First-principles data

Within r²SCAN, SrAu4Ga2Sn (space group R-3m) is found to have a Sn 5s electron count per atom (filled states) of 1.7, a Sn 5s-band center vs. EF (occupied states) of -6.98 eV, a Sn 5p electron count per atom (filled states) of 2.7 and a Sn 5p-band center vs. EF (occupied states) of -3.30 eV.
dipotassium dodecafluorododecaborate (space group C2/c) was studied in r²SCAN, where its K 3p electron count per atom (filled states) equals 6.0, its band center ε_3p − E_VBM of occupied K states equals -12.07 eV, its B 2p electron count per atom (filled states) equals 1.8, its band center ε_2p − E_VBM of occupied B states equals -4.77 eV, its F 2p electron count per atom (filled states) equals 5.5 and its band center ε_2p − E_VBM of occupied F states equals -5.08 eV.
Within r²SCAN+rVV10, tin ditelluride (space group Ibam) is found to have a Sn 5s electron count per atom (filled states) of 1.4, a band center ε_5s − E_VBM of occupied Sn states of -7.73 eV, a Sn 5p electron count per atom (filled states) of 2.2, a Te 5s electron count per atom (filled states) of 1.8, a band center ε_5s − E_VBM of occupied Te states of -10.49 eV and a Te 5p electron count per atom (filled states) of 4.3.
Within r²SCAN, Sr2Pd4GaSi3 (space group P-4m2) is found to have a Si 3p electron count per atom (filled states) of 3.0 and a Si 3p-band center vs. EF (occupied states) of -3.07 eV.
AgHgNiF6 (space group C2/c) was studied in r²SCAN+U, where its F 2p electron count per atom (filled states) equals 5.7 and its band center ε_2p − E_VBM of occupied F states equals -3.13 eV.
RbTe2O6 (space group Fd-3m) was studied in r²SCAN, where its O 2p electron count per atom (filled states) equals 4.8 and its O 2p-band center vs. EF (occupied states) equals -4.84 eV.
Ba3CuSb2O9 (space group Cc) was studied in r²SCAN+U, where its Sb 5p electron count per atom (filled states) equals 1.1, its band center ε_5p − E_VBM of occupied Sb states equals -4.90 eV, its O 2p electron count per atom (filled states) equals 5.2 and its band center ε_2p − E_VBM of occupied O states equals -2.31 eV.
Within r²SCAN+rVV10, C6H15SSb (space group P31c) is found to have a C 2p electron count per atom (filled states) of 3.4, a Sb 5s electron count per atom (filled states) of 1.3, a band center ε_5s − E_VBM of occupied Sb states of -9.56 eV, a Sb 5p electron count per atom (filled states) of 2.4, a H 1s electron count per atom (filled states) of 0.7 and a band center ε_1s − E_VBM of occupied H states of -5.49 eV.
Ti2NiAs (space group P21/m) was studied in r²SCAN, where its Ti 3d electron count per atom (filled states) equals 3.0, its Ti 3d-band center vs. EF (occupied states) equals -1.89 eV, its Ni 3d electron count per atom (filled states) equals 8.8, its Ni 3d-band center vs. EF (occupied states) equals -2.58 eV, its As 4s electron count per atom (filled states) equals 1.6 and its As 4s-band center vs. EF (occupied states) equals -12.33 eV.
Within r²SCAN+U, BiMnIrO6 (space group P42nm) is found to have an Ir 5d electron count per atom (filled states) of 6.4, an Ir 5d-band center vs. EF (occupied states) of -4.14 eV, an O 2p electron count per atom (filled states) of 4.9 and an O 2p-band center vs. EF (occupied states) of -4.13 eV.
Na2GaBSe4 (space group I-4) was studied in r²SCAN, where its Ga 4s electron count per atom (filled states) equals 1.0, its band center ε_4s − E_VBM of occupied Ga states equals -7.05 eV, its Ga 4p electron count per atom (filled states) equals 1.8, its B 2p electron count per atom (filled states) equals 2.3, its Se 4p electron count per atom (filled states) equals 4.6 and its band center ε_4p − E_VBM of occupied Se states equals -2.19 eV.
HfFeP (space group P-62m) was studied in r²SCAN, where its Hf 5d electron count per atom (filled states) equals 3.4, its Hf 5d-band center vs. EF (occupied states) equals -3.65 eV, its Fe 3d electron count per atom (filled states) equals 6.9, its Fe 3d-band center vs. EF (occupied states) equals -2.48 eV, its P 3p electron count per atom (filled states) equals 3.7 and its P 3p-band center vs. EF (occupied states) equals -5.38 eV.
Within r²SCAN, Ta2Pd3S8 (space group Pbam) is found to have a Pd 4d electron count per atom (filled states) of 8.8, a band center ε_4d − E_VBM of occupied Pd states of -3.11 eV, a Ta 5d electron count per atom (filled states) of 3.7, a S 3p electron count per atom (filled states) of 4.4 and a band center ε_3p − E_VBM of occupied S states of -2.96 eV.
Within r²SCAN+U, Rb2NpI2Cl4 (space group I4/mmm) is found to have a Rb 4p electron count per atom (filled states) of 6.0, a band center ε_4p − E_VBM of occupied Rb states of -9.64 eV, a Np 6d electron count per atom (filled states) of 2.3, a Np 5f electron count per atom (filled states) of 3.8, a band center ε_5f − E_VBM of occupied Np states of -0.84 eV and an I 5p electron count per atom (filled states) of 5.4.
Within r²SCAN, BaLaMg2In2 (space group P-3m1) is found to have an In 5s electron count per atom (filled states) of 1.4, an In 5s-band center vs. EF (occupied states) of -5.40 eV, an In 5p electron count per atom (filled states) of 3.1 and an In 5p-band center vs. EF (occupied states) of -1.32 eV.
Within r²SCAN, La3FeAu (space group C2/m) is found to have an Au 5d electron count per atom (filled states) of 9.5 and an Au 5d-band center vs. EF (occupied states) of -4.94 eV.